First-principles data

Formula & Symmetry & Case & Functional & Result \\
\hline
PdNb$_{2}$ & Fmmm & (100) face, 3.6 Å thin film & PBEsol+DMFT & largest local d moment surviving at long times in the paramagnet 0.231 μ_B; highest instantaneous on-site magnetic moment of the d electrons 1.812 μ_B; effective mass enhancement 1.197 \\
Ni$_{3}$Pt$_{2}$Co & P$\bar{3}$m1 & (10$\bar{1}$0) face, 4.6 Å thin film & EAM (force field) & surface energy per unit area 2.40 J m-2 \\
La4YSe5 & I4/mmm & Cl substituting for Se (next to 6 La), 1 in 25 & r2SCAN & lattice constant a 4.266 angstrom; c-axis length 30.20 angstrom; average distance from the dopant site to its 6 nearest neighbors 3.053 angstrom; change in cell volume per atom -0.429 % \\
Pd$_{5}$Co & R32 & Fe-on-Co substitution (Fe$_{Co}$), 1 in every 4 substituted & PBEsol & DOS near E$_{F}$ (about ±0.4 eV) 1.309 states/eV per atom; spin polarisation in the vicinity of the Fermi level -43.24 %; total magnetization of the cell 16.16 μ_B; largest local spin magnetic moment μ$_{spin}$ 3.339 μ_B \\